Compound & Symmetry & Case & Method & Remark & Result \\
\hline
rutile magnesium difluoride & #136 & Cu$_{\mathrm{i}}$ defect & r2SCAN with HSE06 band edges & - & emission FWHM at 300 K for electron capture in charge state +2 0.89 eV \\
wurtzite magnesium selenide & #186 & Vac$_{\mathrm{Se}}$ defect & r2SCAN+rVV10 with HSE06 band edges & further charges may be stable & PL band width W(300 K) for hole capture by the 0 state 0.61 eV \\
Y$_4$InS$_2$(1 0 0) surface & #63 & top layer Y$_4$InS$_2$, then Y$_4$InS$_2$ & r2SCAN+rVV10 & - & surface formation energy 1.4 J/m² \\
scandium tellurate & #136 & Sc$_{\mathrm{i}}$ defect & r2SCAN with HSE06 band edges & - & ZPL (e⁻ capture at q = +2) 2.26 eV; Franck–Condon relaxation energy on electron trapping by the +2 charge state 1.17 eV; E$_{em}$ (radiative e⁻ capture, initial charge +2) 1.09 eV; emission FWHM at 300 K for electron capture in charge state +2 0.70 eV \\
chalcopyrite magnesium germanium diphosphide & - & H$_{\mathrm{i}}$ defect & r2SCAN with HSE06 band edges & - & (1+/1−) level relative to the valence band maximum 1.49 eV; (1+/1−) level's depth below the conduction band minimum 0.61 eV \\
Mn2Ge & P63/mmc & (0001) surface, ending in half a plane of Mn over MnGe and Mn & r²SCAN & - & average surface formation energy 1.22 J/m²; directionally averaged mean tensile surface stress f 0.8 N/m \\
Cu$_2$ZnSi$_{0.125}$Sn$_{0.875}$S$_4$ & #31 & random substitutional alloy & HSE06 & - & computed band-gap energy 1.4 eV \\
CdC4N2H4Cl2 & C2/m & Br on Cl's site, in equilibrium with the phases into which the crystal would decompose & r2SCAN+rVV10 with HSE06 band edges & further charges may be stable & defect formation energy E^f for a mid-gap Fermi level 0.02 eV \\